First-principles data

At the HSE06 level, ScZr3Ru4 (#166) shows a D(E) averaged from about 0.2 eV below to about 0.2 eV above EF of 0.212 states/eV per atom.
According to PBEsol, a (110)-oriented surface of ErTl (#221) (10.6 Å slab) (remark: doubtful) has a D(E) averaged from about 0.2 eV below to about 0.2 eV above EF of 4.262 states/eV per atom.
At the HSE06 level, Hf2Zr2VN5 (#12) shows a D(E) averaged from about 0.2 eV below to about 0.2 eV above EF of 0.295 states/eV per atom, a DOS spin polarization near EF of 15.96 % and a maximum site-projected spin moment of 1.973 μB.
According to HLE17, a (11-20)-oriented surface of Sr2IrZn (#160) (19.5 Å slab) has a D(E) averaged from about 0.2 eV below to about 0.2 eV above EF of 0.635 states/eV per atom.
According to r2SCAN, a (110) surface slab of TaPd2Zn (thickness of about 8 Å, with substitution of the outermost Pd by Pt) has a D(E) averaged from about 0.2 eV below to about 0.2 eV above EF of 0.696 states/eV per atom.
According to PBEsol, a (11-20)-oriented surface of AlB2-type HfB2 (#191) (9.4 Å slab) has a D(E) averaged from about 0.2 eV below to about 0.2 eV above EF of 0.475 states/eV per atom.
At the HSE06 level, a (10-10) surface slab of ScZr2Zn6 (~13 Å thick ({11-20} of the parent hexagonal lattice)) shows a D(E) averaged from about 0.2 eV below to about 0.2 eV above EF of 0.696 states/eV per atom.
According to r²SCAN+SOC, the (100) surface of Zr6MoAg (C2/m) (11.6 Å film) has a D(E) averaged from about 0.2 eV below to about 0.2 eV above EF of 0.958 states/eV per atom.
At the HSE06 level, the (100) surface of Ti2IrGe2 (C2/m) (8.7 Å film) shows a D(E) averaged from about 0.2 eV below to about 0.2 eV above EF of 0.373 states/eV per atom.
According to HSE06, a (010)-oriented surface of RuNi5 (#59) (15.0 Å slab) has a D(E) averaged from about 0.2 eV below to about 0.2 eV above EF of 0.176 states/eV per atom, a DOS spin polarization near EF of -2.09 % and a maximum site-projected spin moment of 1.920 μB.
According to PBEsol, the (10-10) surface of RhNiP (P-62m) (10.2 Å film) has a D(E) averaged from about 0.2 eV below to about 0.2 eV above EF of 0.664 states/eV per atom.
According to HSE06, a (0001)-oriented surface of AuAl (#193) (9.5 Å slab) has a D(E) averaged from about 0.2 eV below to about 0.2 eV above EF of 0.254 states/eV per atom.